DFT results

Task: estimate the hybrid DFT (HSE06) result for Ni3 O6 Pb1 (C2/m, no. 12).
Answer: calculated band gap 1.49 eV

Q: What does DFT (r2SCAN) give for Ba4 La1 Li12 (Pmm2, no. 25)?
A: The magnetic moment is 0.00 μB per atom.

Task: estimate the r2SCAN+U result for F6 K1 Li2 Mn1 (P1̄, no. 2).
Answer: formation energy -2.98 eV per atom

Task: estimate the r2SCAN+U result for Co1 Fe3 Li4 O8 (R3̄m, no. 166).
Answer: density 4.49 g/cm³ and energy above competing phases 37 meV/atom

Q: What does DFT (r2SCAN) give for Al3 Ni2 Pt1 (P3̄m1, no. 164)?
A: The shear modulus is 59.7 GPa and the Young's modulus is 162 GPa.

Task: estimate the DFT (r2SCAN) result for F6 Hg1 Pb1 (R3̄, no. 148).
Answer: density 6.78 g/cm³, energy above competing phases -23 meV/atom and cohesive energy 2.97 eV/atom

Task: estimate the DFT (r2SCAN) result for N1 Os1 Re3 (P6̄m2, no. 187).
Answer: shear modulus 229 GPa and Young's modulus 580 GPa

Q: What does r2SCAN+rVV10 give for Cl1 O1 Zr2 (P3̄m1, no. 164)?
A: The formation energy is -2.08 eV per atom.

Task: estimate the DFT (r2SCAN) result for B2 Mn4 Mo1 P1 (I4/mcm, no. 140).
Answer: magnetic moment 1.21 μB per atom

Task: estimate the HSEsol result for Rb2LiIrBr6 (P-3m1).
Answer: formation energy -1.33 eV per atom

Task: estimate the r2SCAN+U result for O2 V1 (Pmn2₁, no. 31).
Answer: spin polarisation of a current along its best direction 0.0 %, largest altermagnetic splitting 0.00 eV, mean altermagnetic splitting 0.000 eV and lead of the best altermagnetic order over the best other -30.2 meV per magnetic atom

Task: estimate the DD-r2SCANH with spin-orbit coupling result for Cd1 Li2 S4 Si1 (I4̄, no. 82).
Answer: calculated band gap 5.35 eV
In the lab, Cd1 Li2 S4 Si1 (orthorhombic, Pmn21) shows a band gap of 3.76 eV.

Q: What does DFT (PBEsol) give for Hf2 N6 Zr3 (C2/m, no. 12) (compare: mixture)?
A: The band gap in PBEsol is 0.00 eV.

Q: What does r2SCAN+rVV10 give for F3 Nb1 O1 (I4, no. 79)?
A: The density is 4.11 g/cm³, the energy above competing phases is 37 meV/atom and the cohesive energy is 5.71 eV/atom.

Task: estimate the r2SCAN+D4 result for Ag3 Bi1 S3 (R3m, no. 160).
Answer: magnetic moment 0.00 μB per atom

Task: estimate the r2SCAN+U result for Ni2 O4 Pd1 (Cmmm, no. 65).
Answer: magnetic moment 0.00 μB per atom